compound & symmetry & theory & net magnetization [μ_B/atom] \\
\hline
tetragonal AlRbF$_4$ & P4/mmm & hybrid DFT (HSE06) & 0.00 \\